First-principles data

As3PTa2 (Cm) (+2% uniaxial strain along [001]) was studied in PBE, where its min. optical phonon freq. at Γ (imag. as negative) equals 122.1 cm⁻¹. silver subfluoride (Ag2F) (P-3m1) was studied in PBE, where its min. optical phonon freq. at Γ (imag. as negative) equals 77.38 cm⁻¹. Within PBEsol, InAlAsSb (Pmm2) is found to have a min. optical phonon freq. at Γ (imag. as negative) of 53.65 cm⁻¹. Within vdW-DF-cx, AlGaInSb3 (Imm2) (+2% biaxial strain in the (100) plane) is found to have a min. optical phonon freq. at Γ (imag. as negative) of 39.38 cm⁻¹. Within r²SCAN, MgSe2Zn (P3m1) (+1% uniaxial strain along [1-100]) is found to have a min. optical phonon freq. at Γ (imag. as negative) of 55.88 cm⁻¹. Mn2SbCl (P-6m2) was studied in MACE-MPA-0 (machine-learned potential), where its min. optical phonon freq. at Γ (imag. as negative) equals -57.43 cm⁻¹. Within SevenNet-l3i5+D3(BJ) (machine-learned potential), bulk Janus 3R-MoSSe (+3% uniaxial strain along [11-20], other dimensions held) is found to have a min. optical phonon freq. at Γ (imag. as negative) of 168.7 cm⁻¹. Within PET-OMat-S (machine-learned potential), AuCuLiTl (F-43m) is found to have a min. optical phonon freq. at Γ (imag. as negative) of 73.40 cm⁻¹. InSn (Cmme) (at 1 GPa) was studied in PBE, where its min. optical phonon freq. at Γ (imag. as negative) equals 18.83 cm⁻¹. Si2VZr (Pmmm) was studied in PET-OMAD-S (machine-learned potential), where its min. optical phonon freq. at Γ (imag. as negative) equals -74.04 cm⁻¹. HgB2CGe (Pmn21) was studied in PET-OMat-S (machine-learned potential), where its min. optical phonon freq. at Γ (imag. as negative) equals 45.81 cm⁻¹. Within LDA, AuLi2 (I4/mcm) is found to have a min. optical phonon freq. at Γ (imag. as negative) of 69.50 cm⁻¹. Within PBEsol, scandium orthoaluminate (ScAlO3) (C2/c) is found to have a min. optical phonon freq. at Γ (imag. as negative) of -182.7 cm⁻¹. C14 Cr2Ta (at 10 GPa) was studied in SevenNet-l3i5 (machine-learned potential), where its min. optical phonon freq. at Γ (imag. as negative) equals 80.51 cm⁻¹. AsSSe2Tl3 (Cm) was studied in r²SCAN, where its min. optical phonon freq. at Γ (imag. as negative) equals 18.30 cm⁻¹. Within PET-OMat-S+D3(BJ) (machine-learned potential), LuVS4 (I41/amd) is found to have a min. optical phonon freq. at Γ (imag. as negative) of -47.15 cm⁻¹.